| Crystal | Symmetry | Theory | Remark | E_mix (ref. KScSe2 and NaScSe2, both R3m) [meV atom⁻¹] |
|---|---|---|---|---|
| K2NaSc3Se6 | Cm | HSE06 | doubtful: it includes the strain energy of another functional's geometry | 10.92 |